DFT results

[r²SCAN] EuCu₂Sn₂ (401̄) surface (C2/m), Cu termination above EuSn₂: moment within spheres of topmost atoms (Eu) = 6.83 μB
[r²SCAN+U] NiNb₂O₆ (100) surface (P4₂/mnm), 3 O termination above NiNb₂: moment within spheres of topmost atoms (Ni) = 1.68 μB
[r²SCAN] double perovskite Ba₂NiOsO₆ (100) surface, half a layer of Ba₂O₂ termination above NiOsO₄: moment within spheres of topmost atoms (Ni) = 1.62 μB, moment within spheres of topmost atoms (Os) = 0.76 μB
[r²SCAN] YCoGa (001) surface (Pnma), Y termination above Ga: moment within spheres of topmost atoms (Co) = 1.05 μB
[r²SCAN] Ho₂Cu(SO₄)₂(TeO₃)₂ (011) surface (P1̄), half a layer of O termination above half a layer of S₂O₂, O, half a layer of O and Ho (remark: 4f moments left out): moment within spheres of topmost atoms (Cu) = 0.67 μB
[r²SCAN+U] BaMn₃(P₂O₇)₂ (100) surface (P2₁/c), half a layer of MnO₂ termination above O: moment within spheres of topmost atoms (Mn) = 3.94 μB
[r²SCAN] C14 Laves phase TaCo₂ (101̄0) surface, Ta₂Co termination above 2 Co: moment within spheres of topmost atoms (Co) = 1.83 μB
[r²SCAN] MnPd₂ (100) surface (Pnma), MnPd termination above Pd: moment within spheres of topmost atoms (Mn) = 4.24 μB
[r²SCAN] YbCoC₂ (100) surface (Amm2), half a layer of Yb termination above CoC₂: moment within spheres of topmost atoms (Yb) = 0.21 μB, moment within spheres of topmost atoms (Co) = 0.74 μB
[r²SCAN] Fe₃PdN (111) surface (Pm3̄m), half a layer of N termination above Fe₃Pd: moment within spheres of topmost atoms (Fe) = 2.84 μB, moment within spheres of topmost atoms (Pd) = 0.41 μB
[r²SCAN] YMn₂Si₂ (103) surface (I4/mmm), Mn termination above Si: moment within spheres of topmost atoms (Mn) = 3.56 μB
[r²SCAN+U] double perovskite Sr₂NiUO₆ (010) surface, half a layer of O termination above half a layer of O and Sr: moment within spheres of topmost atoms (Ni) = 1.59 μB
[r²SCAN] HfMnSb₂ (011̄1) surface (P3̄m1), half a layer of Mn termination above Sb: moment within spheres of topmost atoms (Mn) = 3.66 μB
[r²SCAN] CuB₂S₄O₁₆ (100) surface (P1̄), O termination above O: moment within spheres of topmost atoms (Cu) = 0.73 μB
[r²SCAN] GdTl (P4/mmm), (101) surface, ending in GdTl over GdTl: moment within spheres of topmost atoms (Gd) = 7.48 μB
[r²SCAN] UCu₄Ag (100) surface (F4̄3m), half a layer of Ag termination above 2 Cu: moment within spheres of topmost atoms (U) = 2.45 μB